Computed values

At the a mean-field microkinetic model on r2SCAN+rVV10//rev-vdW-DF2 (worse than guessing on published processes) level, thermal ALD of Ir on Ir(111) using Ir(CH₂CHCH₂)₃ and H₂ (doses: 10 Pa for 2 s then 100 Pa for 10 s, with 5 s purges) (remark: this model missed its lab check; the precursor already loosens a ligand as it lands; the model has no sink for the precursor's carbon, so any that stays limits growth; unlimited, CVD-like growth from an endless supply of gas, with solid C favoured) shows a net Ir growth per cycle (400 °C) of 3.6 atoms/nm².